Computed values

Cd2SSe (P3m1), (11-20) surface, 6.3 Å film by DFT-LDA (remark: doubtful: it includes the strain energy of another functional's geometry) => surface energy 0.46 J/m²
CaSr$_{3}$ (111) (Pm-3m, No. 221), 6.8-Å-thick slab by PW91 => surface energy 0.49 J/m²
ScInGa$_{2}$O$_{6}$ (P3m1, No. 156), neutral oxygen vacancy (next to 1 Ga and 3 In), 30-atom cell, μ$_{i}$ = μ$_{i}$(pure element) by rSCAN (remark: doubtful: it includes the strain energy of another functional's geometry) => formation enthalpy 4.86 eV
W2S3Se (Pm), sheet, 2 layers by HSE06@PBE => calculated smallest direct gap 2.176 eV
Pd4Te5Se3 (R3) by GGA-PBEsol => V/N 22.0 Å³/atom
Ga$_{2}$AlN$_{3}$ (I-4m2, No. 119), substitutional sulfur on the nitrogen site (next to 4 Ga), 1-in-15 replacement by GGA-PBE (remark: doubtful: the moment doesn't fit the electron count, so bands are partly filled on this k-mesh) => net spin magnetisation per cell 0.794 Bohr magnetons, maximum spin magnetic moment on a single atom 0.016 Bohr magnetons
chalcopyrite AgAlS$_{2}$ (110), 9.9-Å-thick slab by PW91 => valence band maximum below the vacuum level 6.15 eV
WRuO$_{4}$ (100) (Cmmm, No. 65), 10.2-Å-thick slab by r²SCAN => surface energy 1.82 J/m²
3C-SiC (F-43m), Al substituting for Si, 1 in 27 by GGA-PBEsol (remark: doubtful: the moment doesn't fit the electron count, so bands are partly filled on this k-mesh) => net spin magnetisation per cell 0.765 Bohr magnetons, maximum spin magnetic moment on a single atom 0.024 Bohr magnetons
HfZrSi2, (001) film, about 12 Å thick (on the ordered crystal's own axes), with Ti for the outermost Zr by GGA-PBEsol => vacuum work function 3.50 eV
GaN, substitutional manganese on the gallium site, 1-in-18 replacement by GGA-PBE (remark: doubtful) => net spin magnetisation per cell 4 Bohr magnetons
tetragonal LaVO$_{4}$, substitutional zirconium on the vanadium site, 1-in-6 replacement by DFT-LDA => maximum spin magnetic moment on a single atom 0.143 Bohr magnetons
Sr$_{2}$HgBi$_{2}$ (Ibam, No. 72) by revTPSS => D(E) averaged from about 0.4 eV below to about 0.4 eV above E$_{F}$ 0.216 states/eV per atom
SnSi13 (R3), Co substituting for Si (site 4 of 5), 1 in 26 by GGA-PBEsol => substitutional energy 1.47 eV
Be$_{2}$Mg$_{3}$O$_{5}$ (Imm2, No. 44) by GGA-PBEsol => effective mass of electrons 0.39 m0
Cd$_{3}$ZnS$_{2}$Se$_{2}$ (P3m1, No. 156), neutral zinc antisite on the cadmium site (next to 1 S and 3 Se), 32-site supercell by HSE06@PBE => calculated max. energy gap near E$_{F}$ 1.620 eV, calculated energy gap between occupied and unoccupied states 1.620 eV
MgPb$_{3}$O$_{4}$ (I4mm, No. 107) by rev-vdW-DF2 => V/N 19.5 Å³/atom
Cu3Ti-type Cu$_{3}$Sn (100), 6.4-Å-thick slab by GGA-PBE (remark: doubtful: it includes the strain energy of another functional's geometry) => surface energy 0.68 J/m²
ZrGe2 (Cmcm), (001) surface, 7.5 Å film by GGA-PBEsol (remark: doubtful) => D(E) averaged from about 0.2 eV below to about 0.2 eV above E$_{F}$ 0.394 states/eV per atom
Al$_{3}$P$_{2}$As (I-4m2, No. 119) by DFT-LDA => calculated max. energy gap near E$_{F}$ 1.334 eV, calculated energy gap between occupied and unoccupied states 1.334 eV
Li$_{4}$PbSe$_{2}$I$_{2}$ (P4/mmm, No. 123), substitutional antimony on the selenium site, dopant: Sb, 25% by r2SCAN+D3(BJ) => net spin magnetisation per cell 1 Bohr magnetons, maximum spin magnetic moment on a single atom 0.250 Bohr magnetons
Sc4AlN5 (C2/m), (100) surface, 18.2 Å film by DFT-LDA (remark: doubtful: it includes the strain energy of another functional's geometry) => surface energy 3.67 J/m²
SnSiS$_{2}$Se$_{2}$ (Pm, No. 6), neutral sulfur vacancy (next to 1 Si and 2 Sn), 24-atom cell, μ$_{i}$ = μ$_{i}$(pure element) by PBE+D3 => formation enthalpy 1.42 eV
B3 AlP by GW (G0W0 from PBE) => calculated energy band gap 2.26 eV [experiment: band gap = 2.42 eV (zincblende, 300 K, indirect)]